c-boron monoarsenide (-2.4% biaxial strain in the (111) plane) was studied in r²SCAN, where its hole effective mass mh* harmonically averaged over directions equals 0.227 m₀, its strain energy Es equals 20.18 meV/atom and its mean in-plane stress σ∥ (positive = tensile) equals -10.21 GPa.
Within LDA, AgCl4Rb3 (Pm-3m) (remark: doubtful) is found to have a hole effective mass mh* harmonically averaged over directions of 0.986 m₀.
Within GGA-PBEsol, cubic cadmium(II) selenide (F-43m) (+1% biaxial strain in the (001) plane, other dimensions held) is found to have a hole effective mass mh* harmonically averaged over directions of 0.125 m₀, a strain energy Es of 1.588 meV/atom and a mean in-plane stress σ∥ (positive = tensile) of 1.040 GPa. Experimentally, unstrained CdSe (P63mc) has a hole mass of 0.6 m_e (density-of-states).
hexagonal zinc telluride (P63mc) was studied in r²SCAN, where its hole effective mass mh* harmonically averaged over directions equals 0.284 m₀. Experiment gives ZnTe (phase not stated) a hole mass of 0.6 m_e (directional geometric average mass).